crystal	system	theory	remark	result
amorphous In-Ga-O with In:Ga = 3:1	hydroxyl's O at interstitial H (charge +1)	r2SCAN with half a core hole	such values missed their lab check; a learned potential made the glass; some sites aren't minima in HSE06; some sites include a lasting rearrangement of the glass	centroid of the O K-edge absorption (over 528 to 548 eV, with 1 eV broadening, calibrated to ZnO's measured peak, mean over 16 sites) 539.98 eV; centroid of the O K-edge absorption (over 528 to 548 eV, with 1 eV broadening, calibrated to ZnO's measured peak, lowest of 16 sites) 539.58 eV; centroid of the O K-edge absorption (over 528 to 548 eV, with 1 eV broadening, calibrated to ZnO's measured peak, highest of 16 sites) 540.87 eV; scatter (1σ) of the centroid of the O K-edge absorption (over 16 sites) 0.39 eV; centroid of the O K-edge absorption (over 528 to 548 eV, with 1 eV broadening, calibrated to ZnO's measured peak, mean over the 4 sites where it's bonded to 2 In and 1 Ga) 540.23 eV; centroid of the O K-edge absorption (over 528 to 548 eV, with 1 eV broadening, calibrated to ZnO's measured peak, mean over the 9 sites where it's bonded to 3 In) 539.82 eV
amorphous In-Ga-Zn-O (In:Ga:Zn = 5:1:3)	random O atom, free of defects	r2SCAN with a full core hole	such values missed their lab check; a learned potential made the glass	centroid of the O K-edge absorption (over 528 to 548 eV, with 1 eV broadening, calibrated to ZnO's measured peak, highest of 32 sites) 538.90 eV; scatter (1σ) of the centroid of the O K-edge absorption (over 32 sites) 0.24 eV; centroid of the O K-edge absorption (over 528 to 548 eV, with 1 eV broadening, calibrated to ZnO's measured peak, mean over the 3 sites where it's bonded to 2 In and 1 Ga) 538.49 eV; centroid of the O K-edge absorption (over 528 to 548 eV, with 1 eV broadening, calibrated to ZnO's measured peak, mean over the 3 sites where it's bonded to 2 In, 1 Ga and 1 Zn) 538.38 eV; centroid of the O K-edge absorption (over 528 to 548 eV, with 1 eV broadening, calibrated to ZnO's measured peak, mean over the 3 sites where it's bonded to 2 In and 1 Zn) 538.27 eV; centroid of the O K-edge absorption (over 528 to 548 eV, with 1 eV broadening, calibrated to ZnO's measured peak, mean over the 7 sites where it's bonded to 2 In and 2 Zn) 538.44 eV
In₂O₃ (amorphous)	O atom (of those within 4 Å) whose 1s level changes most at an O vacancy (charge 0)	LAK with a full core hole on r2SCAN geometries	such values missed their lab check; a learned potential made the glass; most sites may ionize in a larger cell; some sites aren't minima in HSE06; some sites include a lasting rearrangement of the glass	centroid of the O K-edge absorption (over 528 to 548 eV, with 1 eV broadening, calibrated to ZnO's measured peak, mean over 12 sites) 538.12 eV; centroid of the O K-edge absorption (over 528 to 548 eV, with 1 eV broadening, calibrated to ZnO's measured peak, lowest of 12 sites) 537.61 eV; centroid of the O K-edge absorption (over 528 to 548 eV, with 1 eV broadening, calibrated to ZnO's measured peak, highest of 12 sites) 538.62 eV; scatter (1σ) of the centroid of the O K-edge absorption (over 12 sites) 0.28 eV; centroid of the O K-edge absorption (over 528 to 548 eV, with 1 eV broadening, calibrated to ZnO's measured peak, mean over the 5 sites where it's bonded to 3 In) 538.15 eV; centroid of the O K-edge absorption (over 528 to 548 eV, with 1 eV broadening, calibrated to ZnO's measured peak, mean over the 7 sites where it's bonded to 4 In) 538.11 eV
amorphous InGaZnO4	O atom (of those within 4 Å) whose 1s level changes most at an O vacancy (charge 0)	r2SCAN with half a core hole	such values missed their lab check; a learned potential made the glass; some sites may ionize in a larger cell; some sites include a lasting rearrangement of the glass	centroid of the O K-edge absorption (over 528 to 548 eV, with 1 eV broadening, calibrated to ZnO's measured peak, mean over the 4 sites where it's bonded to 1 In and 2 Ga) 538.88 eV; centroid of the O K-edge absorption (over 528 to 548 eV, with 1 eV broadening, calibrated to ZnO's measured peak, mean over the 7 sites where it's bonded to 1 In, 1 Ga and 1 Zn) 538.62 eV; centroid of the O K-edge absorption (over 528 to 548 eV, with 1 eV broadening, calibrated to ZnO's measured peak, mean over the 5 sites where it's bonded to 1 In, 1 Ga and 2 Zn) 538.68 eV; centroid of the O K-edge absorption (over 528 to 548 eV, with 1 eV broadening, calibrated to ZnO's measured peak, mean over the 4 sites where it's bonded to 1 In and 3 Zn) 538.40 eV; shift of the onset of the O K-edge absorption (relative to the same atom without the defect, mean over 64 sites) -0.32 eV; shift of the onset of the O K-edge absorption (relative to the same atom without the defect, lowest of 64 sites) -1.43 eV
amorphous In-Ga-Zn-O (In:Ga:Zn = 1:3:6)	hydroxyl's O at interstitial H (charge +1)	LAK with a full core hole on r2SCAN geometries	such values missed their lab check; a learned potential made the glass; some sites aren't minima in HSE06; some sites include a lasting rearrangement of the glass	centroid of the O K-edge absorption (over 528 to 548 eV, with 1 eV broadening, calibrated to ZnO's measured peak, mean over the 3 sites where it's bonded to 1 In and 2 Zn) 539.44 eV; centroid of the O K-edge absorption (over 528 to 548 eV, with 1 eV broadening, calibrated to ZnO's measured peak, mean over the 3 sites where it's bonded to 3 Zn) 539.45 eV; shift of the onset of the O K-edge absorption (relative to the same atom without the defect, mean over 15 sites) 1.83 eV; shift of the onset of the O K-edge absorption (relative to the same atom without the defect, lowest of 15 sites) 0.60 eV; shift of the onset of the O K-edge absorption (relative to the same atom without the defect, highest of 15 sites) 2.30 eV; scatter (1σ) of the shift of the onset of the O K-edge absorption (over 15 sites) 0.50 eV
amorphous In-Ga-Zn-O (In:Ga:Zn = 10:1:1)	O atom (of those within 4 Å) whose 1s level changes most at an O vacancy (charge +2)	r2SCAN with a full core hole	such values missed their lab check; a learned potential made the glass; some sites aren't minima in HSE06; some sites include a lasting rearrangement of the glass	centroid of the O K-edge absorption (over 528 to 548 eV, with 1 eV broadening, calibrated to ZnO's measured peak, mean over 16 sites) 538.19 eV; centroid of the O K-edge absorption (over 528 to 548 eV, with 1 eV broadening, calibrated to ZnO's measured peak, lowest of 16 sites) 537.74 eV; centroid of the O K-edge absorption (over 528 to 548 eV, with 1 eV broadening, calibrated to ZnO's measured peak, highest of 16 sites) 538.50 eV; scatter (1σ) of the centroid of the O K-edge absorption (over 16 sites) 0.25 eV; centroid of the O K-edge absorption (over 528 to 548 eV, with 1 eV broadening, calibrated to ZnO's measured peak, mean over the 3 sites where it's bonded to 3 In and 1 Zn) 537.87 eV; centroid of the O K-edge absorption (over 528 to 548 eV, with 1 eV broadening, calibrated to ZnO's measured peak, mean over the 6 sites where it's bonded to 4 In) 538.15 eV